Cd_C in 3C-CSi (net charge +4 per defect, number density 1 x 10^20/cm^3, scattering by free charge carriers excluded) was studied in r2SCAN + T-matrix and Boltzmann transport (remark: this method missed its lab check on dopants that give free carriers; the defect's scattering is probably a little low), where its κ_lat(200 K) equals 196 W/(m K), its κ_lat(400 K) equals 133 W/(m K) and its κ_lat(600 K) equals 100 W/(m K).